Computed values

Formula	Symmetry	System	Method	Remark	Isotropic component of the boron-11 hyperfine interaction [MHz]	Dipolar hyperfine coupling T of ¹¹B (A∥ = a_iso + 2T) [MHz]
h-BN	P63/mmc	vacancy of B, at the measured lattice, charge -2, spin 1/2, about Cs symmetry, nucleus: B with 3 N at 1.39 to 1.47 Å, 1.39 Å from the atom with the most spin, mean of 2 alike	r²SCAN on HSE06 geometries	in a test radical the isotropic part was over 25% off the all-electron value	-11.0	3.31